Simulation summary

Compound; Case; Method; Remark; Minimum Fe–Fe distance within the cluster [Å]; Shortest distance to a surface H atom [Å]; net Hirshfeld spin moment of the cluster [μB]; Cluster–support adhesion energy, E_adh (gas-phase cluster fixed in the adsorbed geometry as reference, positive for binding) [eV]
Fe_4 on Si(111):CH3, one CH3 per outermost Si atom; lowest heaped or upright form; r2SCAN+rVV10; "may include a change of the surface itself; an atom lies within the surface; the lowest form lies wholly beneath the top layer"; 2.22; 1.77; 5.3; 5.15